Simulation summary

Formula  Symmetry  Functional  Result
Sr2ZnN2  I4/mmm  r2SCAN shifted to the HSE06 gap  ordinary refractive index at 589 nm 2.33; refractive index along the c axis at 589 nm 3.30
silver selenide AgSe  No. 2  r2SCAN  computed smallest valence-to-conduction band separation at the same k-point 0.37 eV
rubidium scandium neptunium telluride Rb$_{4}$ScNp$_{3}$Te$_{8}$  No. 166  r2SCAN+rVV10  distance between the nearest scandium and tellurium atoms 3.01 Å; distance between the nearest neptunium and tellurium atoms 3.16 Å; distance between the nearest rubidium and tellurium atoms 3.59 Å
Pt2Cu3Zn8  C2/m  r2SCAN  imaginary part of the interband dielectric function at 0.5 eV 111; imaginary part of the interband dielectric function at 0.75 eV 72; imaginary part of the interband dielectric function at 1 eV 48; imaginary part of the interband dielectric function at 1.25 eV 33; imaginary part of the interband dielectric function at 1.5 eV 22; imaginary part of the interband dielectric function at 2 eV 13